ordered AlP0.25As0.5Sb0.25 (Cm) by r2SCAN (remark: doubtful) -> conduction-band effective mass 0.33 m_e
Pt2Bi3 (P63/mmc) by PET-OMat-S (machine-learned potential) -> Voigt–Reuss–Hill shear modulus 19.91 GPa, Young's modulus (Voigt–Reuss–Hill average) 55.60 GPa, C11 113.6 GPa, C12 78.55 GPa, C13 76.45 GPa, C33 112.7 GPa
fcc nickel by PBEsol -> bulk elastic modulus 236 GPa; vs experiment: bulk modulus 190 GPa (adiabatic)
TaW3 (Pm-3n), +2% biaxial strain in the (110) plane by PET-OMAD-S (machine-learned potential) -> ΔE vs. the undeformed cell 16.42 meV per atom, average of the two in-plane principal stresses (tension taken as positive) 7.774 GPa